r²SCAN+rVV10 run on orthorhombic (Pca2_1) HfO₂(111) ferroelectric capacitor with Ru(0001) electrodes at zero bias, 6 cation planes thick, hcp Ru strained to fit the film, abrupt single-domain model, polarization counted from cubic fluorite, with 1/2 O removed and 1/2 N added for each outermost cation at its top interface, polarized toward the top interface (remark: not checked against measurements) finished: P_⊥ (E = 0, mid-film structure, vs. cubic fluorite) = 31.1 μC/cm2, electric displacement field at the center of the film = 30.7 μC/cm2, strain normal to the interface at the film's mid-thickness, taking bulk with the same in-plane lattice as zero = 0.1 %, mean cation–anion relative polar displacement along the plane normal in the bulk = 0.17 Å
r²SCAN+rVV10 run on polar tetragonal (P4mm) PbZr₀.₅Ti₀.₅O₃(001) slab between the (001) faces of two short-circuited iridium electrodes, 16 cation planes thick, ending in (Zr,Ti)O2 below and PbO above, ordered alloy, fcc Ir strained to fit the film, abrupt single-domain model, polarized away from the top interface (remark: not checked against measurements; a band edge is near the Fermi level in r2SCAN+rVV10, so carriers may spill into the film) finished: zero-field out-of-plane polarisation of the structure at the centre of the film = 74.8 μC/cm2, electric displacement field at the center of the film = 72.6 μC/cm2
r²SCAN+rVV10 run on Pca2_1 HfO₂(111) ferroelectric capacitor with Au(111) electrodes under short-circuit boundary conditions, 6 cation planes thick, fcc Au strained to fit the film, abrupt single-domain model, polarization counted from cubic fluorite (remark: not checked against measurements; the electrode is strained by up to 7.7%; an electrode reconstructed) finished: P_⊥ (E = 0, mid-film structure, vs. cubic fluorite) = 26.8 μC/cm2, electric displacement field at the center of the film = 25.1 μC/cm2, strain normal to the interface at the film's mid-thickness, taking bulk with the same in-plane lattice as zero = 0.0 %
r²SCAN+rVV10 run on a shorted capacitor of wurtzite Al0.67Sc0.33N (0001) between W(110) electrodes, 10 cation planes thick, ordered alloy with zigzag chains of the rarer cation, bcc W strained to fit the film, abrupt single-domain model (remark: not checked against measurements) finished: zero-field out-of-plane polarisation of the structure at the film centre, referenced to the layered hexagonal structure = 108.8 μC/cm2, electric displacement field at the center of the film = 109.9 μC/cm2, strain normal to the interface at the film's mid-thickness, taking bulk with the same in-plane lattice as zero = 0.3 %, mean cation–anion relative polar displacement along the plane normal in the bulk = 0.50 Å
r²SCAN+rVV10 run on short-circuited Ru(0001)/wurtzite Al₀.₆₇Sc₀.₃₃N(0001)/Ru(0001) capacitor, 8 cation planes thick, ordered alloy with zigzag chains of the rarer cation, hcp Ru strained to fit the film, abrupt single-domain model, with 2/3 N added for each outermost cation at its top interface, polarized away from the top interface (remark: not checked against measurements) finished: zero-field out-of-plane polarisation of the structure at the film centre, referenced to the layered hexagonal structure = 101.6 μC/cm2, electric displacement field at the center of the film = 99.2 μC/cm2, strain normal to the interface at the film's mid-thickness, taking bulk with the same in-plane lattice as zero = -0.4 %, mean cation–anion relative polar displacement along the plane normal in the bulk = 0.50 Å